DFT results

fluorite-type nickel disilicide (uniaxial ε_[001] = -3%, ε_⊥ = 0) was studied in r²SCAN, where its density of states within about 0.2 eV of the Fermi level equals 0.260 states/eV per atom, its mean Fermi velocity equals 6.478 10⁵ m/s, its energy relative to the unstrained cell equals 8.285 meV/atom and its uniaxial stress, positive in tension equals -6.970 GPa.

BaSrAl7Ge (P4mm, No. 99) (+1% (001) biaxial strain) was studied in PBE+D3, where its density of states within about 0.2 eV of the Fermi level equals 0.327 states/eV per atom.

Within GGA-PBE, TiMo (Cmmm, No. 65) (ε_[001] = +3%, uniaxial) is found to have a density of states within about 0.2 eV of the Fermi level of 1.387 states/eV per atom, a mean Fermi velocity of 3.999 10⁵ m/s and a uniaxial stress, positive in tension of 3.557 GPa.

Within GGA-PBEsol, TiNbAlC (P-3m1, No. 164) (-0.75% (0001) biaxial strain) is found to have a density of states within about 0.2 eV of the Fermi level of 0.297 states/eV per atom, an energy relative to the unstrained cell of 2.011 meV/atom and a mean in-plane stress, positive in tension of -2.731 GPa.

Within SCAN, Ba2RuTaO6 (P4/mmm, No. 123) (+2% (001) biaxial strain) is found to have a density of states within about 0.2 eV of the Fermi level of 0.476 states/eV per atom and a largest spin moment on one atom of 0.000 μB.

Within GGA-PBE, Ni4GeSi3 (R3, No. 146) (-0.5% (0001) biaxial strain) is found to have a density of states within about 0.2 eV of the Fermi level of 0.338 states/eV per atom.

InGaNAs (P3m1, No. 156) was studied in LDA (VWN), where its density of states within about 0.2 eV of the Fermi level equals 0.283 states/eV per atom.

Within GGA-PBEsol, CoAg2Cu (Pmm2, No. 25) (+3% (001) biaxial strain) is found to have a density of states within about 0.2 eV of the Fermi level of 1.031 states/eV per atom, a spin polarisation near the Fermi level of -71.81 %, a largest spin moment on one atom of 1.661 μB, an energy relative to the unstrained cell of 15.43 meV/atom and a mean in-plane stress, positive in tension of 5.670 GPa.

FeCoB2 (I-4m2, No. 119) was studied in WC, where its density of states within about 0.2 eV of the Fermi level equals 0.526 states/eV per atom, its spin polarisation near the Fermi level equals -46.63 % and its largest spin moment on one atom equals 1.590 μB.

Within r²SCAN, RbHgCl3 (Pm-3m, No. 221) is found to have a density of states within about 0.2 eV of the Fermi level of 0.036 states/eV per atom.

CoCu3 (R-3m, No. 166) (-4.5% biaxial strain in (11-20), no Poisson relaxation) was studied in GGA-PBEsol, where its density of states within about 0.2 eV of the Fermi level equals 0.655 states/eV per atom, its mean Fermi velocity equals 4.188 10⁵ m/s, its spin polarisation near the Fermi level equals -44.22 %, its largest spin moment on one atom equals 1.318 μB, its energy relative to the unstrained cell equals 66.02 meV/atom and its mean in-plane stress, positive in tension equals -24.04 GPa.

Within r2SCAN+rVV10, Sn3P2S3 (P-62m, No. 189) is found to have a density of states within about 0.2 eV of the Fermi level of 0.440 states/eV per atom.

HfSnS4 (Cmmm, No. 65) was studied in SCAN (remark: doubtful), where its density of states within about 0.2 eV of the Fermi level equals 0.046 states/eV per atom.

HfTiSi4 (Amm2) (+1% uniaxial strain along [001]) was studied in GGA-PBEsol, where its density of states within about 0.2 eV of the Fermi level equals 0.223 states/eV per atom, its energy relative to the unstrained cell equals 0.788 meV/atom and its uniaxial stress, positive in tension equals 1.628 GPa.

HfTiMo2C4 (C2/m, No. 12) (ε_[010] = -3%, uniaxial) was studied in GGA-PBE, where its density of states within about 0.2 eV of the Fermi level equals 0.277 states/eV per atom, its energy relative to the unstrained cell equals 15.07 meV/atom and its uniaxial stress, positive in tension equals -15.32 GPa.

Ca2TiNbO6 (P4/mmm, No. 123) was studied in DFT-LDA, where its density of states within about 0.2 eV of the Fermi level equals 0.190 states/eV per atom.